DFT results

At the scalar-relativistic r2SCAN level, an isolated neutral Lu–Ta atom pair (lowest electronic state found, spin-unrestricted) shows a Nα − Nβ at R = 0.5 Å of 0.00, a Nα − Nβ at R = 0.7 Å of 0.00, a Nα − Nβ at R = 0.8 Å of 2, a Nα − Nβ at R = 0.9 Å of 2, a Nα − Nβ at R = 1 Å of 2 and a Nα − Nβ at R = 1.1 Å of 2.
At the scalar-relativistic r2SCAN level, an isolated neutral Re–Tl atom pair (lowest electronic state found, spin-unrestricted) (remark: spin-contaminated, so the true ground state's may differ) shows a Nα − Nβ at R = 1.4 Å of 2, a Nα − Nβ at R = 1.6 Å of 2, a Nα − Nβ at R = 1.8 Å of 2, a Nα − Nβ at R = 2.2 Å of 4 and a Nα − Nβ at R = 2.6 Å of 4.
According to scalar-relativistic PBE0, an isolated neutral Re–Ir atom pair (lowest electronic state found, spin-unrestricted) (remark: unlike r2SCAN's) has a Nα − Nβ at R = 0.8 Å of 4.
At the scalar-relativistic r2SCAN level, an isolated neutral La–Pb atom pair (lowest electronic state found, spin-unrestricted) shows a Nα − Nβ at R = 1.1 Å of 1, a Nα − Nβ at R = 1.2 Å of 1, a Nα − Nβ at R = 1.3 Å of 1, a Nα − Nβ at R = 1.4 Å of 1, a Nα − Nβ at R = 1.5 Å of 1 and a Nα − Nβ at R = 1.6 Å of 1.